At the rev-vdW-DF2 level, Ta substituting for Cu in Ba2CuO3 in Immm (1 in 5) shows a density of states N(E) averaged over approximately E_F ± 0.4 eV of 0.153 states/eV per atom.